Calculated properties

Task: estimate the DFT (r2SCAN) result for Ti4MoC5 (space group #194) (rich: C).
Answer: surface formation energy of the most favourable termination of the easiest face at the C-rich extreme 2.58 J/m2

Task: estimate the DFT (r2SCAN) result for Ti4TaC5 (space group #139).
Answer: surface formation energy of the most favourable termination of the easiest face at the C-rich extreme 1.50 J/m2 and work function of the most stable termination of the lowest-energy surface in the C-rich limit 3.48 eV

Task: estimate the DFT (r2SCAN) result for Hf2Al4C5 (space group R-3m).
Answer: surface formation energy of the most favourable termination of the easiest face at the C-rich extreme 1.17 J/m2 and work function of the most stable termination of the lowest-energy surface in the C-rich limit 4.14 eV

Q: What does DFT (r2SCAN) give for V4AlC3 MAX phase?
A: The surface formation energy of the most favourable termination of the easiest face at the C-rich extreme is 2.14 J/m2 and the work function of the most stable termination of the lowest-energy surface in the C-rich limit is 4.24 eV.

Q: What does DFT (r2SCAN) give for Zr3Al3C5 (space group P63/mmc)?
A: The surface formation energy of the most favourable termination of the easiest face at the C-rich extreme is 1.60 J/m2 and the work function of the most stable termination of the lowest-energy surface in the C-rich limit is 4.34 eV.